| compound | space group | case | method | remark | result |
|---|---|---|---|---|---|
| NbAlO4 | P-4m2 | lattice parameters set to ScNbO4 values | r2SCAN | - | mean nearest-neighbour distance 1.934 Å; mean distance d_avg of the 4 nearest atoms from the Al site 1.940 Å |
| V2Te2P | - | sheet | r2SCAN | - | mean nearest-neighbour distance 2.505 Å; vertical distance between the top and bottom atoms 6.000 Å; lattice parameter a 3.529 Å; mean distance d_avg of the 6 nearest atoms from the V site 2.545 Å |
| ordered PbS0.5Se0.5 | R-3m | lattice parameters set to Hg2SSe values | r2SCAN | - | mean nearest-neighbour distance 2.802 Å; mean distance d_avg of the 6 nearest atoms from the Pb site 2.822 Å |
| MnPS3 | - | sheet, biaxial strain ε∥ = +1.5% | PBE | - | mean nearest-neighbour distance 2.175 Å; vertical distance between the top and bottom atoms 3.216 Å; shortest S nearest-neighbour distance 2.059 Å; maximum first-shell bond length around sulfur 2.059 Å |
| Ni3Co2Fe | P2/m | under biaxial strain of +1.5% in the (001) plane, other dimensions fixed | LDA | - | mean nearest-neighbour distance 2.412 Å; shortest Co nearest-neighbour distance 2.411 Å; maximum first-shell bond length around cobalt 2.487 Å |
| NiFeMn | I4mm | +2.25% [001] uniaxial strain, lateral dimensions fixed | PBE | not the ground state | mean nearest-neighbour distance 2.445 Å; shortest Ni nearest-neighbour distance 2.445 Å; maximum first-shell bond length around nickel 2.568 Å |
| VTa2N3 | P-6 | +1.6% [1-100] uniaxial strain, lateral dimensions fixed | PBEsol | - | mean nearest-neighbour distance 2.053 Å; shortest Ta nearest-neighbour distance 2.021 Å; maximum first-shell bond length around tantalum 2.142 Å |
| Al | - | - | PBEsol | doubtful | mean nearest-neighbour distance 2.839 Å; mean distance d_avg of the 12 nearest atoms from the Al site 2.839 Å |
| Pt2NCl | P4_2 | lattice parameters set to Pd2NCl values | PBE | - | mean nearest-neighbour distance 1.994 Å; first-shell ⟨d⟩ at the Pt site 1.895 Å |
| Nb4CN3 | Pm | under biaxial strain of -1.5% in the (100) plane, other dimensions fixed | PBE | - | mean nearest-neighbour distance 2.039 Å; shortest C nearest-neighbour distance 2.160 Å; maximum first-shell bond length around carbon 2.512 Å |
| MnB2 | P6/mmm | sheared by +4.5% between the [11-20] and [0001] axes | PBE | not the ground state | mean nearest-neighbour distance 1.888 Å; shortest B nearest-neighbour distance 1.723 Å; maximum first-shell bond length around boron 1.724 Å |
| Sc3GaAl2N6 | Cm | +1.12% shear strain between [100] and [001] | PBEsol | - | mean nearest-neighbour distance 1.956 Å; shortest Sc nearest-neighbour distance 2.029 Å; maximum first-shell bond length around scandium 2.163 Å |
| NiPdTe4 | P2/m | under biaxial strain of +3% in the (001) plane, other dimensions fixed | PBE+D3(BJ) | - | mean nearest-neighbour distance 2.631 Å; shortest Pd nearest-neighbour distance 2.722 Å; maximum first-shell bond length around palladium 2.725 Å |
| Ta3SnS6 | P63/mcm | -2.4% biaxial strain in the (11-20) plane, other dimensions held | PBEsol | - | mean nearest-neighbour distance 2.471 Å; shortest Ta nearest-neighbour distance 2.436 Å; maximum first-shell bond length around tantalum 2.480 Å |
| W3TaS4Se4 | P3m1 | sheared by +2.4% between the [1-100] and [11-20] axes | PBE+D3(BJ) | - | mean nearest-neighbour distance 2.467 Å; shortest Ta nearest-neighbour distance 2.446 Å; maximum first-shell bond length around tantalum 2.466 Å |
| AgCuCs6O2 | P-6m2 | under biaxial strain of -1.5% in the (0001) plane, other dimensions fixed | r2SCAN | - | mean nearest-neighbour distance 3.048 Å; shortest O nearest-neighbour distance 2.819 Å; maximum first-shell bond length around oxygen 2.819 Å |
| InP | P6_3mc | lattice parameters set to InAs values | PBEsol | - | mean nearest-neighbour distance 2.628 Å; mean distance d_avg of the 4 nearest atoms from the P site 2.632 Å |
| CaF2-type NiSi2 | - | under biaxial strain of +1.5% in the (001) plane, other dimensions fixed | PBE | - | mean nearest-neighbour distance 2.381 Å; shortest Si nearest-neighbour distance 2.381 Å; maximum first-shell bond length around silicon 2.381 Å |
| SnCaS2 | R-3m | lattice parameters set to CaPbS2 values | PBEsol | - | mean nearest-neighbour distance 2.872 Å; mean distance d_avg of the 6 nearest atoms from the Sn site 2.931 Å |
| AgIn | P-6m2 | +4.5% biaxial strain in the (0001) plane, other dimensions held | PBEsol | - | mean nearest-neighbour distance 2.983 Å; shortest In nearest-neighbour distance 2.983 Å; maximum first-shell bond length around indium 3.307 Å |
| AlBN2 | P3m1 | under biaxial strain of -3% in the (0001) plane, other dimensions fixed | PBEsol | - | mean nearest-neighbour distance 1.636 Å; shortest N nearest-neighbour distance 1.509 Å; maximum first-shell bond length around nitrogen 1.876 Å |
| In2SeS | - | sheet, +1.5% biaxial strain in its plane | PBE | - | mean nearest-neighbour distance 2.626 Å; vertical distance between the top and bottom atoms 5.213 Å; shortest S nearest-neighbour distance 2.582 Å; maximum first-shell bond length around sulfur 2.582 Å |
| AuNb | P4/nmm | lattice parameters set to NbW values | r2SCAN | - | mean nearest-neighbour distance 2.781 Å; first-shell ⟨d⟩ at the Au site 2.922 Å |
| Ca2CuO2Br2 | - | sheet, +0.8% biaxial strain in its plane | PBEsol | - | mean nearest-neighbour distance 2.373 Å; vertical distance between the top and bottom atoms 5.920 Å; shortest Br nearest-neighbour distance 2.960 Å; maximum first-shell bond length around bromine 3.069 Å |
| PtTe2 | - | sheet | PBEsol | - | mean nearest-neighbour distance 2.669 Å; vertical distance between the top and bottom atoms 2.753 Å; lattice parameter a 3.960 Å; mean distance d_avg of the 3 nearest atoms from the Te site 2.669 Å |
| InAs | - | sheared by +2.25% between the [001] and [110] axes | PBEsol | - | mean nearest-neighbour distance 2.630 Å; shortest In nearest-neighbour distance 2.630 Å; maximum first-shell bond length around indium 2.647 Å |
| Ni5Pt3Ge3Si5 | Pm | under biaxial strain of +1.5% in the (001) plane, other dimensions fixed | PBEsol | - | mean nearest-neighbour distance 2.358 Å; shortest Ni nearest-neighbour distance 2.254 Å; maximum first-shell bond length around nickel 3.015 Å |
| MoNbC2 | Pmm2 | under biaxial strain of +1% in the (001) plane, other dimensions fixed | r2SCAN | - | mean nearest-neighbour distance 2.227 Å; shortest C nearest-neighbour distance 2.199 Å; maximum first-shell bond length around carbon 2.283 Å |
| Ta2V2Se3STe4 | - | sheet | PBE | - | mean nearest-neighbour distance 2.570 Å; vertical distance between the top and bottom atoms 3.846 Å; lattice parameter a 6.995 Å; lattice constant b 12.13 Å; mean distance d_avg of the 6 nearest atoms from the V site 2.634 Å |
| In4Se3S | P3m1 | +2% biaxial strain in the (0001) plane, other dimensions held | PBE+D3(BJ) | - | mean nearest-neighbour distance 2.645 Å; shortest Se nearest-neighbour distance 2.665 Å; maximum first-shell bond length around selenium 2.668 Å |
| Bi5Sb3Se12 | Pm | sheared by +3.6% between the [100] and [010] axes | r2SCAN+D3(BJ) | - | mean nearest-neighbour distance 2.722 Å; shortest Se nearest-neighbour distance 2.613 Å; maximum first-shell bond length around selenium 3.272 Å |
| ordered Mg0.75Zn0.25O | Pm-3m | +2.4% [111] uniaxial strain, lateral dimensions fixed | PBEsol | - | mean nearest-neighbour distance 2.131 Å; shortest O nearest-neighbour distance 2.131 Å; maximum first-shell bond length around oxygen 2.131 Å |